{"compound": "Ca2CeO4", "space_group": "Pbam", "method": "DFT-r2SCAN", "nearest neighbours (Ce–O) [Å]": 2.20, "nearest neighbours (Ca–O) [Å]": 2.31}
{"compound": "RbMnP2O7", "space_group": "P21/c, #14", "method": "r2SCAN+U", "nearest neighbours (P–O) [Å]": 1.48, "nearest neighbours (Mn–O) [Å]": 1.91, "nearest neighbours (Rb–O) [Å]": 2.86}
{"compound": "NaScPuCl6", "space_group": "P-31c", "method": "r2SCAN+rVV10", "nearest neighbours (Sc–Cl) [Å]": 2.53, "nearest neighbours (Na–Cl) [Å]": 2.79, "nearest neighbours (Pu–Cl) [Å]": 2.79}
{"compound": "Rb2AgF5", "space_group": "P4/mmm, #123", "method": "DFT-r2SCAN", "nearest neighbours (Ag–F) [Å]": 2.05, "nearest neighbours (Rb–F) [Å]": 3.01}